DFT results

r2SCAN+D4 run on CdO (Fm-3m), neutral O vacancy, 32-atom cell (remark: doubtful: the average over energy may be far from the value at the Fermi level itself, and can even change the other way) finished: density of states within about 0.4 eV of the Fermi level = 0.022 states/eV per atom